Calculated properties

At the TPSS level, AsNaTe2 [R3m, #160] shows a harmonic average of the effective mass of holes over crystal directions of 0.584 m_e.

At the PBEsol level, zinc titanium nitride [I-42d, #122] shows a harmonic average of the effective mass of holes over crystal directions of 0.928 m_e, an arithmetic mean of the Voigt and Reuss shear moduli of 58.11 GPa, a Young's modulus E in the Hill approximation of 156.6 GPa, an elastic modulus C11 of 218.6 GPa and an elastic modulus C12 of 139.8 GPa.

At the PBEsol level, MgZn4Se5 [I-4m2] shows a harmonic average of the effective mass of holes over crystal directions of 0.276 m_e, an arithmetic mean of the Voigt and Reuss shear moduli of 24.66 GPa, a Young's modulus E in the Hill approximation of 65.20 GPa, an elastic modulus C11 of 102.3 GPa and an elastic modulus C12 of 29.80 GPa.

At the PBEsol level, GeMgO8Sb2 [C2/m, #12] (remark: doubtful) shows a harmonic average of the effective mass of holes over crystal directions of 1.186 m_e.

At the PBEsol level, MgZnO2 [R3m] (+1% biaxial strain in the (0001) plane) (remark: doubtful) shows a harmonic average of the effective mass of holes over crystal directions of 0.684 m_e.

According to r2SCAN, InN6ScY4 [Pm, #6] has a harmonic average of the effective mass of holes over crystal directions of 0.446 m_e, a Γ-point frequency of the computational cell's topmost phonon branch of 611.0 1/cm and an enthalpy of mixing ΔH_mix from the P2/m end members Sc5InN6 and Y5InN6 of 31.16 meV atom⁻¹.

According to r2SCAN, AlAs2GaInP [Cm, #8] has a harmonic average of the effective mass of holes over crystal directions of 0.197 m_e and an enthalpy of mixing ΔH_mix from the P3m1 end members InAl2As2P and InGa2As2P of 1.926 meV atom⁻¹.

At the PBEsol level, Ba6ZrSe6S2 [I4/mmm] shows a harmonic average of the effective mass of holes over crystal directions of 0.645 m_e, an arithmetic mean of the Voigt and Reuss shear moduli of 22.27 GPa, a Young's modulus E in the Hill approximation of 56.22 GPa, a Γ-point frequency of the computational cell's topmost phonon branch of 242.9 1/cm, an enthalpy of mixing ΔH_mix from the Fm-3m end members Ba6ZrS8 and Ba6ZrSe8 of 8.612 meV atom⁻¹ and a Poisson's ratio (Hill) of 0.262.